crystal, space group, system, functional, remark, result
HfGeSi2O8, I-4m2, -, GGA-PBE, -, ΔE_f -2.42 eV atom⁻¹
TiCoAl2, R3m, -, GGA-PBE, -, atomic volume 14.9 Å³ per atom
MnFe4Co3, Pm, -1.5% uniaxial strain along [001], r²SCAN, -, D(E) averaged from about 0.2 eV below to about 0.2 eV above E_F 0.401 states/eV per atom; spin polarization P close to the Fermi level -27.24 %; maximum spin magnetic moment on a single atom 3.061 μB
cubic AlV2O4, -, started as Fd-3m, r2SCAN+rVV10, -, D(E) averaged from about 0.4 eV below to about 0.4 eV above E_F 0.430 states/eV per atom; spin polarization P close to the Fermi level 99.28 %; maximum spin magnetic moment on a single atom 2.243 μB
TaMo3Se8, P-6m2, -, PBE+D3(BJ), -, ΔE_f -0.70 eV atom⁻¹
HfZr4C2P3, R-3m, -, TPSS, -, D(E) averaged from about 0.2 eV below to about 0.2 eV above E_F 0.341 states/eV per atom
Al3GaS6, R3, -, MACE-MPA-0 (machine-learned potential), without LO-TO splitting, maximum zone-center phonon frequency (no LO-TO splitting) 361 cm-1
Sn3SiSe8, P-3m1, -, PET-MAD-S 1.6+D3(BJ) (machine-learned potential), -, atomic volume 24.8 Å³ per atom